Calculated properties

β-Si3N4, substitutional arsenic on the nitrogen site, on the N site with 3 Si neighbours at a mean 1.74 Å, net spin 0 μB at charge 0 and 1 μB at charge -1 by DFT-HSE06 (remark: one charge is never the lowest (negative U); such values missed their lab check) → relaxation energy (charge 0, from the geometry of charge -1) 1.87 eV, Huang Rhys factor (charge 0, from the geometry of charge -1) 39, effective phonon energy (charge 0, along the 0/-1 configuration coordinate) 44 meV, effective phonon energy (charge -1, along the 0/-1 configuration coordinate) 45 meV, emission width at 0 K (hole capture at charge -1) 0.74 eV